First-principles data

r²SCAN+rVV10 gives Rb$_{2}$Ta$_{3}$SnSb$_{4}$ (rubidium tantalum tin antimonide) (space group R$\bar{3}$m, #166) a volume of 29.1 Å^3/atom. r2SCAN meta-GGA predicts that GeSbTi(113) surface (space group P4/nmm, #129) has a γ$_{surf}$ of 1.12 J/m^2. DFT (PBE) predicts that intermetallic SrLaIr(111) surface (space group F$\bar{4}$3m, #216) has a γ$_{surf}$ of 0.52 J/m^2. PBE+U predicts that the NiO/NiO/MgO/Ag(100) multilayer (ε = −1.5%) has a surface work function of 3.56 eV, an ordering energy ΔE of 72.9 meV and a work of separation of 0.322 J/m^2.